DFT results

one Cl$_{2}$ molecule on free-standing nanoporous graphene (one C6 ring removed, 6 pore-edge C atoms replaced by O), in the physisorbed state by r2SCAN+rVV10 -> d(COM–sheet mid-plane) 2.37 Å, lateral center-of-mass offset from the defect center 0.61 Å, acute angle between the molecule's axis and the sheet's normal 54 degrees, QTAIM charge of the molecule 0.00 e, closest Cl(molecule)···O(sheet) contact 3.19 Å, Cl-Cl bond length in the molecule 1.987 Å
one H2S molecule on free-standing monolayer h-BN with a six-atom hole (one ring) whose 6 rim atoms each carry one H, at the transition state for passing through by r2SCAN+rVV10 -> d(COM–sheet mid-plane) 0.33 Å, lateral center-of-mass offset from the defect center 0.43 Å, acute angle between the line from the molecule's S to the mean of its H and the sheet's normal 61 degrees, QTAIM charge of the molecule 0.04 e, shortest distance from the molecule's H to the sheet's H 1.81 Å, closest S(molecule)···B(sheet) contact 2.63 Å